* antimony substituted on an Si site at the coincidence interface of tetragonal MoSi2(110) with N-terminated wurtzite-structure AlN(000-1), one solute atom per 0.71 nm², matched at 4:9 surface cells, rotated by 0.1°, AlN strained by -2.8% and -3.1%: r2SCAN meta-GGA (remark: not checked against measurements; an idealized interface, with no sites tried inside the AlN; may depend strongly on the coverage; the conductor would break within itself first; the fracture surfaces are metastable; includes a transfer of charge that parted faces wouldn't have) free-surface segregation energy from a substitutional site in bulk MoSi2 (negative if bound) (solute on the AlN fracture surface) -5.25 eV
* Al substituting for Si at the tetragonal MoSi2(110)/N-terminated TiN(111) coincidence interface, one solute atom per 0.71 nm², matched at 4:9 surface cells, rotated by 0.1°, TiN strained by 0.9% and 0.6%: r2SCAN meta-GGA (remark: not checked against measurements; an idealized interface, with no sites tried inside the TiN; the fracture surfaces are metastable) free-surface segregation energy from a substitutional site in bulk MoSi2 (negative if bound) (solute on the MoSi2 fracture surface) -0.43 eV
* Si-site B substitution at the coincidence interface joining tetragonal MoSi2(110) to Si-terminated 3C-SiC(111), one solute atom per 0.71 nm², matched at 4:9 surface cells, rotated by 0.1°, SiC strained by -2% and -2.3%: r2SCAN meta-GGA (remark: not checked against measurements; an idealized interface, with no sites tried inside the SiC) free-surface segregation energy from a substitutional site in bulk MoSi2 (negative if bound) (solute on the MoSi2 fracture surface) -0.36 eV
* S substituting for Si at the (103)[010] symmetric tilt grain boundary in C11b MoSi2, one solute atom per 0.99 nm²: r2SCAN meta-GGA (remark: not checked against measurements) free-surface segregation energy from a substitutional site in bulk MoSi2 (negative if bound) (solute at its most stable site on either fracture surface) -2.89 eV